Calculated properties

r2SCAN gives a Ga atom (with a share of the trapped electrons; neighbours O at 1.86, 1.91 and 1.93 Å; nearest metal Zn at 2.54 Å; 1.45 Å from the defect) at an O vacancy (charge 0; the missing O was bonded to 1 In, 1 Ga and 2 Zn; nearest metals Ga at 1.5 Å, Zn at 1.5 Å, In at 2.2 Å, Zn at 2.5 Å and Zn at 3.6 Å) in amorphous InGaZnO4 (cooled at 3 K/ps) (remark: a learned potential made the glass) a gain ΔNs in sphere-integrated s-state occupation, referenced to the same atom in the defect-free system of 0.09.